Calculated properties

Crystal & Space group & Case & Theory & Remark & Surface energy [J/m2] \\
\hline
(110) ScCoPdAl surface & F$\bar{4}$3m, cubic & 6.5 Å slab & PBEsol & - & 1.64 \\
Au7Cu2 & P-62m & (10-10) surface, 6.7 Å film & vdW-DF-cx & doubtful: it includes the strain energy of another functional's geometry & 1.61 \\
(100) LaScIn surface & P4/nmm, tetragonal & 9.4 Å slab & r²SCAN+SOC & doubtful: the cells may differ in a second way, such as a distortion that only some of them made, so their differences needn't come from the stated change & 1.05 \\
V2In & I4/mmm & (110) surface, 11.2 Å film & optB88-vdW & doubtful: it includes the strain energy of another functional's geometry & 1.85 \\
Ag2HgGeSe4 & I-42m & (100) surface, 5.9 Å film & SevenNet-0 (machine-learned potential) & - & 0.27 \\
KTaO3 & R-3 & (11-20) surface, 10.9 Å film & PBEsol & - & 0.56 \\
(001) InAlSe$_{2}$ surface & C2/c, monoclinic & 7.4 Å slab & HSE06 & - & 0.42 \\
(100) Gd$_{2}$CoAl$_{4}$Ge$_{2}$ surface & I4/mmm, tetragonal & 4.1 Å slab & HSE06 & doubtful: it includes the strain energy of another functional's geometry & 1.36 \\
(001) TaNbC$_{2}$ surface & I4$_{1}$/amd, tetragonal & 8.9 Å slab & PET-OMAD-S (machine-learned potential) & - & 1.54 \\
NbMo & Pm-3m & (110) surface, 11.3 Å film & PBEsol & - & 2.87 \\
(010) TaNb$_{2}$Mo$_{3}$ surface & Amm2, orthorhombic & 9.6 Å slab & PET-OMAD-S (machine-learned potential) & - & 3.16 \\
(11$\bar{2}$0) LaAuZnAs$_{2}$ surface & P3m1, trigonal & 4.3 Å slab & vdW-DF3-opt1 & doubtful: it includes the strain energy of another functional's geometry & 0.72 \\